First-principles data

1. aqueous cleavage of the Si-O bond of Si(OH)F2-OH by two HF, explicit solvation by 3 extra waters, 1 molar etchant in preassociated form, associative channel: DLPNO-CCSD(T)/CBS//B3LYP-D4 plus ωB97M-V/SMD solvation (remark: this method missed its lab check; the change with temperature is unreliable) base-10 logarithm of the per-bond Eyring rate in s⁻¹ at 80 °C and a pre-associated etchant concentration of 1 mol L⁻¹ 3.9